Computed values

Crystal & Space group & Case & expt. & Functional & Remark & Surface energy [J/m^2] \\
\hline
polar orthorhombic ZrO$_2$ & - & (210) slab & ZrO2 (monoclinic, P21/c): mean surface energy 1.9 J/m² (surface enthalpy, derived from experimental data) & r2SCAN & - & 1.44 \\
Ta$_4$PtZn$_2$ & No. 191 & (10-12) slab & - & r2SCAN & - & 2.46 \\
BaIr$_2$P$_2$ & No. 15 & (11-1) slab & - & r2SCAN & - & 1.02 \\
MnTi$_3$Te$_6$ & No. 148 & (11-23) slab & - & r2SCAN & - & 0.34 \\
Ca$_6$Dy$_4$As$_6$S$_3$ & No. 12 & (151) slab & - & r2SCAN & - & 0.57 \\
CoNi & No. 166 & (0001) slab & - & r2SCAN & - & 2.07 \\
L12 YPd3 & Pm-3m & (110) surface & - & r2SCAN & - & 1.63 \\
Pt2B & P-3m1 & (01-11) surface & - & vdW-DF-cx & - & 1.56 \\
BeGeAs$_2$ & No. 92 & (103) slab & - & r2SCAN & - & 0.74 \\
In$_8$Ge$_7$O$_{24}$(CO$_4$) & No. 1 & (12-2) slab & - & r2SCAN & - & 0.93 \\
Cu2NiSi & F-43m & (331) surface, no spin & - & r2SCAN & - & 1.58 \\
LiLu2CuSe4 & P2/m & (10-2) surface & - & r2SCAN+rVV10 & - & 0.57 \\
Li$_2$Cu$_2$HgZnSnSiS$_8$ & No. 3 & (110) slab & - & r2SCAN & - & 0.49 \\
Cu$_3$TaO$_4$ & No. 15 & (100) slab & - & r2SCAN+U+rVV10 & may be polar & 1.05 \\
LiMnSe2 & P-3m1 & (10-12) surface & - & r2SCAN & - & 0.33 \\
AlNbMoO$_6$ & No. 65 & (010) slab & - & r2SCAN+rVV10 & - & 1.39 \\
Tl$_4$SeCl$_2$ & No. 122 & (211) slab & - & r2SCAN+rVV10 & - & 0.30 \\
HgScO2 & P2/m & (010) surface & - & r2SCAN & - & 0.72 \\
K$_3$LaAs$_2$ & No. 72 & (121) slab & - & r2SCAN & perhaps lowered by a distortion & 0.31 \\
Nb$_2$Co$_3$Ge & No. 194 & (11-23) slab & - & r2SCAN & - & 2.55 \\
LiY2CuSe4 & R3m & (0001) surface & - & r2SCAN & may be polar & 0.65 \\
Ba$_3$FeSi$_2$O$_8$ & No. 12 & (010) slab & - & r2SCAN & - & 0.69 \\
Pb2InTe2I & Cmcm & (001) surface & - & r2SCAN+rVV10 & - & 0.32 \\
LiCuZnTe$_2$ & No. 160 & (11-20) slab & - & r2SCAN & - & 0.26 \\